A boron interstitial defect (B_i) in Y3InN in Pm-3m was studied in r²SCAN, where its binding energy of one added B atom equals -1.42 eV, its volume that one added B atom takes up equals 11.1 Å³ and its change of the cell's net moment with one B atom added equals 0.00 μB. Within r²SCAN, a boron interstitial defect (B_i) in Ni5Si2 in Cccm is found to have a binding energy of one added B atom of 0.13 eV, a volume that one added B atom takes up of 5.9 Å³ and a change of the cell's net moment with one B atom added of 0.00 μB. Within r²SCAN, interstitial B in Sc2ZrN3 in Immm (remark: with one N atom pushed out of its site) is found to have a binding energy of one added B atom of -4.84 eV and a volume that one added B atom takes up of 14.8 Å³. A boron interstitial defect (B_i) in Nb3AlC2 in P63/mmc was studied in r²SCAN, where its binding energy of one added B atom equals -1.26 eV, its volume that one added B atom takes up equals -1.4 Å³ and its change of the cell's net moment with one B atom added equals 0.00 μB. Within r2SCAN+rVV10, a boron interstitial defect (B_i) in zinc blende InP in F-43m (remark: may include the filling of a band) is found to have a binding energy of one added B atom of -4.09 eV. A boron interstitial defect (B_i) in GGG (Gd3Ga5O12) was studied in r²SCAN (remark: may include the filling of a band), where its binding energy of one added B atom equals -3.94 eV. A boron interstitial defect (B_i) in Hf3Ir in I-42m was studied in r²SCAN, where its binding energy of one added B atom equals 0.05 eV, its volume that one added B atom takes up equals 10.9 Å³ and its change of the cell's net moment with one B atom added equals -1.13 μB. Within r²SCAN, a boron interstitial defect (B_i) in C54-TiSi2 is found to have a binding energy of one added B atom of -0.61 eV, a volume that one added B atom takes up of 4.5 Å³ and a change of the cell's net moment with one B atom added of 0.00 μB.